formula, system, theory, VBM depth below vacuum [eV]
ZrSe2, sheet, PBE0@PBE, 6.3
GaSe, "sheet, +2% biaxial strain in its plane", PBEsol, 5.8